I4/mcm Co2B(101) on P-4m2 AlInAs2(100) [zincblende (110)] was studied in r2SCAN+rVV10 (remark: this method failed a lab check: work of separation), where its work of separation equals 2.37 J/m².